DFT results

## interstitial H near the interface of Si3N4 on Si(111), 4.1 Å into the Si from interface 2, bonded to 2 Si at charge +1, bonded to 1 Si at charge -1
TASK results
remark: one site in one model; the same calculation in HSE06 missed its lab check
(+1/0) charge transition level above the Si VBM: 0.63 eV